[r²SCAN] β-dirhodium trioxide: enthalpy of formation = -0.9 eV atom⁻¹ [experiment: Rh2O3 (phase not stated): formation enthalpy -91.5 kcal/mol (298 K)]